Simulation summary

HfVSi (hafnium vanadium silicide) [P4/nmm], (001) surface | r2SCAN meta-GGA | workfunction: 2.94 eV